Calculated properties

Compound	Space group	Case	Method	Remark	Result
bare hexagonal La2O3(0001)	-	etch step HF(g) → F (on 1 La) + H (on 1 O) (HF splitting its H-F bond, starting over La and O), 1.20 nm² cell	HSE06-D3(BJ)//r2SCAN+rVV10	not checked against measurements; other bonds change too	energy of the same dissociation (from the separated reactants to its lowest product found, which may be bonded otherwise than in the equation) -1.56 eV
YAG (Y3Al5O12)	-	Gd dopant on an Y site, under the most favourable growth conditions for the dopant, Δμ_Gd = -8.15 eV and Δμ_Y = -8.43 eV relative to the elemental phases	r2SCAN with HSE06 band edges	the defect may not keep this charge in a larger cell; the guest's 4f shell is frozen; not checked against measurements	formation energy with Fermi level at valence band top (charge -1) 6.48 eV
hydroxylated α-Al2O3(0001) termination with 15.3 μ-OH/nm²	-	surface O atom (bonded to H and 2 Al, and to Al of the adsorbate; 0.1 Å above the adsorbate-free surface's top heavy atom) beside the adsorbed product of the step O-AlMe(OiPr)* + H2O → O-Al(OH)(OiPr)* + CH4 (earlier: AlMe2(OiPr) monomer binds at O-H and loses Me as CH4), at a coverage of 0.73/nm²	r2SCAN on r2SCAN+rVV10 geometries	the product may have lower forms	Bader charge of O (ground state) -1.49 e; Bader charge of O (with the core hole, counting its charge) -0.94 e
ScAl	Pm-3m, no. 221	vacancy-assisted Bi migration, Al sublattice, paired with V_Al, rich limits at the elemental references or the onset of spontaneous vacancy formation, other compounds not considered	DFT (r2SCAN)	this method missed its lab check; the whole cell distorts, so it may depend on the cell's size; an upper bound; diffusion in real samples may be far faster	activation energy of diffusion with equilibrium vacancies (Sc-rich) 2.71 eV; activation energy of diffusion with equilibrium vacancies (Al-rich) 3.69 eV
bare Ru(0001)	-	intact adsorbed AlMeCl2, coverage 0.99 per nm²	r2SCAN on r2SCAN+rVV10 geometries	at best metastable, as a reacted form is lower	work function with the adsorbate 5.01 eV
additional Sn atom in phosphosilicate glass (PSG) containing one P atom for every eight Si atoms	-	q = 0 e, averaged over the simulation cells	r2SCAN+rVV10 on r2SCAN geometries	not checked against measurements; the glass is a bond-switching model; a lower path may be missing; charge or spin leaves the guest in some cells	barrier to migrate 10 Å from its lowest site 3.25 eV
aqueous conversion of [Mn(NH3)5(H2O)]³⁺ (octahedral, quintet) to [Mn(NH3)5(H2O)]³⁺ (octahedral, triplet)	-	-	r2SCAN-D4/SMD//B3LYP-D4 with no outer waters	not checked against measurements	standard Gibbs energy change at 25 °C 48.7 kJ/mol
amorphous In-Ga-Zn oxide (In:Ga:Zn = 1:3:6)	-	O atom (bonded to 1 In and 3 Zn; 3.11 Å from the defect) at an O vacancy holding one H (charge +1; as H on metal; the missing O was bonded to 4 Zn; nearest metals Zn at 1.8 Å, Zn at 2.1 Å, Zn at 2.7 Å, Zn at 2.8 Å and Ga at 3.5 Å)	DFT (r2SCAN)	not checked against measurements; a learned potential made the glass; without the cell's charged background, about 0.2 eV higher per unit of positive charge; with the core hole its sign may differ	initial-state O 1s binding-energy shift (relative to its element's mean in the defect-free film) 0.32 eV; initial-state O 1s binding-energy shift (relative to the same atom without the defect) 0.08 eV
Os	P63/mmc, no. 194	vacancy-assisted Sc migration, replacing osmium, with an osmium-site vacancy as its partner	DFT (r2SCAN)	-	Bader charge of Sc (in the lowest state) 1.56 e; magnetic moment of Sc (in the lowest state) 0 μB; relaxation volume (in the lowest state) 0.2 Å³; shortest Sc-Os distance (in the lowest state) 2.67 Å
w-AlN	-	C dopant on an Al site, spin-polarized, total moment 1 μB at charge state -2 and 0 μB at charge state -3, not the lowest-energy structure but a metastable one at charge state -2	HISS	one charge is never the lowest (negative U); such values missed their lab check	vertical emission energy if radiative (electron capture at charge -2) 0.32 eV; vertical photoionization energy (electron release from charge -3) 2.58 eV; vertical emission energy if radiative (hole capture at charge -3) 4.04 eV; vertical photoionization energy (hole release from charge -2) 6.30 eV
amorphous mixed oxide of indium, gallium and zinc in the atomic proportions 3:2:1	-	O atom (bonded to 3 Ga; 1.75 Å from the defect) at interstitial H (charge +1; as a hydroxyl; nearest metals Ga at 2.4 Å, In at 2.6 Å, Ga at 2.7 Å, Ga at 3.1 Å and Ga at 3.2 Å)	LAK on r2SCAN geometries	such values missed their lab check; a learned potential made the glass; includes a lasting rearrangement of the glass	quadrupole coupling C_Q of ¹⁷O 3.86 MHz
rhombohedral LaAlO3	R-3c	Co on Al's site, in its lowest form at each charge	DD-r2SCAN	rough, as the host's stress is far from linear; not checked against measurements	pressure coefficient of the transition level's height above the valence band (0/-1) 52 meV/GPa; pressure coefficient of the transition level's depth below the conduction band (0/-1) -61 meV/GPa
W on Ga's site with added H near the interface of amorphous Al2O3 on β-Ga2O3(-201)	-	interface 1, 0.3 Å deep in β-Ga2O3	DFT (r2SCAN)	one site in one model; a metastable level in HSE06; the passivant doesn't stay bonded at the defect; not checked against measurements	transition level above valence band of β-Ga2O3 (+3/+2) 2.66 eV; transition level above valence band of β-Ga2O3 (+2/+1) 2.21 eV
MgZn3Se4	P-43m	Bi on Mg's site, an ordered alloy	DD-RSH-CAM	this charge state isn't settled	distance from the Bi atom to its nearest neighbour, Se (charge +2) 2.71 Å; displacement of the Bi atom from the lattice site (charge +2) 0.01 Å
rutile GeO2	P42/mnm	vacancy of O, net spin 0 μB at charge +2 and 1 μB at charge +1	hybrid DFT (HSE06)	one charge is never the lowest (negative U); from an extrapolated curve; such barriers missed their lab check, and real ones can be far lower	classical capture barrier from the configuration-coordinate curves (electron capture at charge +2) 0.00 eV; Marcus capture barrier (electron capture at charge +2) 0.01 eV; Marcus capture barrier (hole capture at charge +1) 0.46 eV
tellurantimony (Sb2Te3)	-	Br dopant on a Te site, at the 3a Wyckoff position with 6 Sb nearest neighbours, average distance 3.17 Å	HSE06 + a hydrogenic model with r2SCAN's band mass	an unsure finite-size correction; spin-orbit coupling matters here, and is left out; this method missed its lab check	transition level above valence band (+1/0) 0.47 eV; transition level below conduction band (+1/0) 0.00 eV
MgO	Fm-3m	Rh on Mg's site, net spin 0 μB at charge +1 and 1 μB at charge 0	HISS	such values missed their lab check	relaxation energy (charge +1, from the geometry of charge 0) 1.69 eV; Huang Rhys factor (charge +1, from the geometry of charge 0) 23; effective phonon energy (charge +1, along the +1/0 configuration coordinate) 70 meV; relaxation energy (charge 0, from the geometry of charge +1) 1.82 eV; Huang Rhys factor (charge 0, from the geometry of charge +1) 25; effective phonon energy (charge 0, along the +1/0 configuration coordinate) 68 meV
gaseous CoBr(CO)2	-	name: bromodicarbonylcobalt	binary-encounter-Bethe (BEB) theory on G0W0 levels//ωB97X-D3(BJ)	not checked against measurements	peak total electron-impact ionization cross section 13.5 Å²; electron energy at the peak of the ionization cross section 89 eV
AuAl2	Fm-3m	free-standing 0.85 nm thick (110) film, 4 atomic layers, 300 K, current along [1-10], by projection on atomic spheres	DFT (r2SCAN)	-	share of the ballistic conductance (layer 1 from the top, Al/Au) 27.6 %; share of the ballistic conductance (layer 2 from the top, Al/Au) 22.4 %
a C dangling bond (backed by three Si) with added Cl near the interface of Al2O3 on 4H-SiC(0001)	-	1.0 Å into the 4H-SiC from interface 2, the C face, (000-1), of 4H-SiC against Al2O3	DFT (r2SCAN)	one site in one model; the site was built around H, so may be tight; a lower structure may be missing; includes a wider rearrangement of the stack; involves a charge that breaks a bond of the interface's own; not checked against measurements	binding energy (positive if bound) relative to a free Cl atom (Fermi level at mid-gap of 4H-SiC) 3.74 eV
the gas-phase ligand exchange WOF4 + Ga(CH3)3 → WO(CH3)F3 + Ga(CH3)2F	-	-	PW6B95-D3(BJ)//ωB97X-D3(BJ)	not checked against measurements	reaction enthalpy at 298 K 2.0 kJ/mol
amorphous ternary oxide containing indium and zinc in a mole ratio of 2 to 1	-	O atom (neighbours In at 2.08 Å (which has 5 O), In at 2.09 Å (5 O), In at 2.13 Å (5 O); 2.63 Å from the defect) at an O vacancy holding one H (charge +1; as H on metal; the missing O was bonded to 3 In and 1 Zn; nearest metals In at 2.1 Å, In at 2.2 Å, In at 2.5 Å, Zn at 2.7 Å and In at 3.6 Å)	HSE06 on r2SCAN geometries	such values missed their lab check; a learned potential made the glass; includes a lasting rearrangement of the glass	quadrupole coupling C_Q of ¹⁷O 4.83 MHz; field-gradient asymmetry η 0.38
hydroxylated (010) surface of β-Ga2O3, with terminal and bridging OH at 5.8 and 5.8 nm⁻² respectively	-	etch step *Ga + *OH + HF(g) + HF(g) → *Ga-F + HF(g) + H2O(g) (HF turning OH into H2O, with a second HF as the proton's relay), 1.37 nm² surface cell	HSE06-D3(BJ)//r2SCAN+rVV10	not checked against measurements; a higher saddle may lie on the way; the saddle covers only a later part of the step; the saddle covers only part of the step	reverse barrier (from the adsorbed products) 0.41 eV
an extra W atom in amorphous HfAl2O5	-	charge +2, mean over cells' lowest sites	DFT (r2SCAN)	a learned potential made the glass	Bader charge of W 1.50 e; net spin moment 1 μB